{"formula": "BaSnSb2", "sg": "I4/mcm, no. 140", "xc": "r2SCAN+rVV10", "DOS at the Fermi level [per eV per atom]": 0.15}
{"formula": "Sc9In2Ga", "sg": "P4/mmm, no. 123", "xc": "r2SCAN meta-GGA", "DOS at the Fermi level [per eV per atom]": 0.62}
{"formula": "YZrAu4", "sg": "P4/mmm, no. 123", "xc": "r2SCAN meta-GGA", "DOS at the Fermi level [per eV per atom]": 0.33}
{"formula": "Y2Zn3Sn3", "sg": "Pmmm, no. 47", "xc": "r2SCAN meta-GGA", "DOS at the Fermi level [per eV per atom]": 0.38}
{"formula": "Nb2SbO6", "sg": "C2/c, no. 15", "xc": "r2SCAN meta-GGA", "DOS at the Fermi level [per eV per atom]": 0.13}
{"formula": "CoRh2Al8", "sg": "Immm, no. 71", "xc": "r2SCAN meta-GGA", "DOS at the Fermi level [per eV per atom]": 0.26}
{"formula": "V5P3", "sg": "P63/mcm", "xc": "r2SCAN meta-GGA", "DOS at the Fermi level [per eV per atom]": 0.78}
{"formula": "Ta3MoMn8", "sg": "P3m1, no. 156", "xc": "r2SCAN meta-GGA", "DOS at the Fermi level [per eV per atom]": 0.67}
{"formula": "Hf5ZrN3", "sg": "C2/m, no. 12", "xc": "r2SCAN meta-GGA", "DOS at the Fermi level [per eV per atom]": 0.41}
{"formula": "NiRu2B2", "sg": "P4/mbm", "xc": "r2SCAN meta-GGA", "DOS at the Fermi level [per eV per atom]": 0.61}
{"formula": "HfZrIn", "sg": "I4mm", "xc": "r2SCAN meta-GGA", "DOS at the Fermi level [per eV per atom]": 0.44}
{"formula": "Ir2AuIn4", "sg": "R-3m, no. 166", "xc": "r2SCAN meta-GGA", "DOS at the Fermi level [per eV per atom]": 0.44}
{"formula": "Ti3MoGa4", "sg": "Pmn21", "xc": "r2SCAN meta-GGA", "DOS at the Fermi level [per eV per atom]": 0.55}
{"formula": "SrAuZn3", "sg": "I4mm, no. 107", "xc": "r2SCAN meta-GGA", "DOS at the Fermi level [per eV per atom]": 0.50}
{"formula": "Sc2AgZn", "sg": "Fm-3m, no. 225", "xc": "r2SCAN meta-GGA", "DOS at the Fermi level [per eV per atom]": 0.71}
{"formula": "La3CO2", "sg": "Fddd", "xc": "r2SCAN meta-GGA", "DOS at the Fermi level [per eV per atom]": 0.24}
{"formula": "Ti4GaC2Bi", "sg": "P-6m2, no. 187", "xc": "r2SCAN meta-GGA", "DOS at the Fermi level [per eV per atom]": 0.39}
{"formula": "YAl2Si2", "sg": "P-3m1, no. 164", "xc": "r2SCAN meta-GGA", "DOS at the Fermi level [per eV per atom]": 0.31}
{"formula": "YCo9Si4", "sg": "I4/mcm, no. 140", "xc": "r2SCAN meta-GGA", "DOS at the Fermi level [per eV per atom]": 0.33}
{"formula": "Zr3Fe2Co", "sg": "Cmmm, no. 65", "xc": "r2SCAN meta-GGA", "DOS at the Fermi level [per eV per atom]": 0.65}
{"formula": "Ba5Pt2Ag", "sg": "I4/mcm", "xc": "r2SCAN meta-GGA", "DOS at the Fermi level [per eV per atom]": 0.64}
{"formula": "Ti2Ni3Zn2", "sg": "R-3m, no. 166", "xc": "r2SCAN meta-GGA", "DOS at the Fermi level [per eV per atom]": 0.51}
{"formula": "SrY4Pd5", "sg": "P4/mmm, no. 123", "xc": "r2SCAN meta-GGA", "DOS at the Fermi level [per eV per atom]": 0.57}
{"formula": "HfZr3Pt2", "sg": "P4mm, no. 99", "xc": "r2SCAN meta-GGA", "DOS at the Fermi level [per eV per atom]": 0.47}